Calculated properties

| Crystal | Symmetry | Method | Result |
|---|---|---|---|
| monoclinic RbKHfO$_3$ | C2/c | HSE06 | calculated energy band gap 4.9 eV |
| AuGe13Si17P | P1 | r2SCAN | avg. Bader vol. (Au) 27.6 Å3; avg. Bader vol. (Ge) 22.6 Å3; avg. Bader vol. (Si) 19.6 Å3; avg. Bader vol. (P) 23.3 Å3 |
| orthorhombic Rb$_2$Li$_4$BiSb | Pmm2 | r2SCAN+rVV10 | calculated energy band gap 0.9 eV |
| tetragonal TiRuRhZn | P4mm | r2SCAN | formation enthalpy -0.6 eV atom⁻¹ |
| CaInIrO6 | P-31c | r2SCAN | electron occupation of the 2p subshell per oxygen atom 4.9; centre of gravity of the occupied O 2p states with respect to the Fermi energy -2.76 eV |
| tetragonal Pu$_2$Ti$_2$O$_5$S$_2$ | I4/mmm | r2SCAN | formation enthalpy -3.1 eV atom⁻¹ |
| tetragonal ZrMo$_4$ | I4/m | r2SCAN | ε″ (interband, 3 eV) 24; ε″ (interband, 5 eV) 16 |
| Mg2Rh4GaSi | P4/mmm | r2SCAN | avg. Bader vol. (Mg) 4.7 Å3; avg. Bader vol. (Rh) 18.6 Å3; avg. Bader vol. (Ga) 12.2 Å3; avg. Bader vol. (Si) 11.9 Å3 |
| tetragonal Ni$_2$PtGe | I4/mcm | r2SCAN | unscreened Drude plasma energy 1.99 eV; smallest principal Drude plasma energy ħω_p 1.83 eV; lowest bulk plasmon energy 17.87 eV; −ε$_1$/ε$_2$ at 633 nm 0.25; solar absorptivity of the opaque material 37 %; daylight transmission at 10 nm thickness 17 % |
| pyrochlore Nd$_2$Zr$_2$O$_7$ | - | r2SCAN | zirconium electric field gradient (V$_{zz}$) 13.2 ×10²¹ V/m²; η$_Q$(Zr) 0.00; modulus of the zirconium nuclear quadrupole coupling e²Qq/h 56.4 MHz; highest pure quadrupole resonance frequency of zirconium 16.9 MHz |
| orthorhombic Gd$_2$Ti$_2$O$_7$ | Cmc2$_1$ | r2SCAN | a-axis hole effective mass 2.2 m0; hole effective mass along the c axis 7.2 m0; effective mass of holes in the b direction 16 m0 |
| orthorhombic MnPtZn$_4$ | Cmmm | r2SCAN | DOS at E$_F$ 0.28 per eV per atom |